Simulation summary

Formula  System  Method  Remark  Activation barrier relative to the adsorbed state [eV]  Saddle-point energy relative to the separated reactants [eV]  Eb,rev referenced to the adsorbed products [eV]  Overall barrier height, largest energy difference between any state and a later, higher one, counting desorption [eV]
α-cristobalite SiO2(101) with 4.9 Q3 silanols (single Si-OH) per nm²  reaction O-Fe(C5H5)* + HCOOH → O-Fe(O2CH)* + CpH (co-reactant's ligand exchange; following O-H* + FeCp2 → O-Fe(C5H5)* + CpH; the grafted Fe is bonded to one O and one OH of the surface), 1.63 nm² slab cell  ωB97M-V//r2SCAN+rVV10  r2SCAN+rVV10 missed its lab check on barriers  0.71  -0.19  0.53  0.71